harmonic transition-state theory on RPBE//rev-vdW-DF2 run on reaction Mo(acac)3* + H* → Mo(acac)2* + Hacac* on Mo(110) precovered with 9.1 H per nm², 1.75 nm² cell, Hacac: acetylacetone (enol), acac: acetylacetonate (remark: the barrier may be too low, as DFT didn't follow the whole path; DFT didn't follow the whole path; may be too fast, as any rise to the separated fragments isn't counted) finished: log10 of the forward rate constant in site⁻¹ s⁻¹ at 200 °C and unit coverages = -14.6, log10 of the forward rate constant in site⁻¹ s⁻¹ at 300 °C and unit coverages = -9.7, log10 of the forward rate constant in site⁻¹ s⁻¹ at 400 °C and unit coverages = -6.3
ωB97M-V on a saddle from the learned potential OrbMol-v2 run on gas-phase ligand exchange between RhF₆ and Ga(CH₃)₃ to form Rh(CH₃)F₅ and Ga(CH₃)₂F (remark: not checked against measurements; DFT didn't confirm this saddle) finished: transition-state electronic energy relative to the separated reactants (quartet path, step 2 of 2) = -273.0 kJ/mol
r2SCAN+rVV10 with HSE06 band edges run on clausthalite (lead(II) selenide), interstitial oxygen atom, growth conditions chosen to minimise the dopant's formation energy, O chemical potential -1.49 eV referenced to the element (remark: a lower state may be missing; not checked against measurements) finished: defect formation energy at the valence band maximum (q = 0) = 1.27 eV, defect formation energy at the valence band maximum (q = -2) = 1.56 eV, formation energy with the Fermi level at midgap = 0.84 eV
r2SCAN molecular dynamics run on fluorinated α-Al2O3(0001), with 15.3 bridging F per nm², then modified (O replaced by 2 F: 2.9 per nm²), recoil ejection of AlF from the surface, kick along the outward normal to the group AlF as a whole, which has 5 Al-F bonds to the surface and whose Al lies 1.35 Å below the highest atom, 1.37 nm² cell at 0 K, one trajectory after a recoil of 6.767 eV (remark: may be off, as the trajectory didn't conserve energy well) finished: net potential-energy increase ΔE_p after 9.86 fs = 1.09 eV, net potential-energy increase ΔE_p after 23.16 fs = 2.77 eV, net potential-energy increase ΔE_p after 38.45 fs = 3.18 eV, net potential-energy increase ΔE_p after 65.38 fs = 3.46 eV, net potential-energy increase ΔE_p after 101.28 fs = 4.14 eV, net potential-energy increase ΔE_p after 128.28 fs = 4.28 eV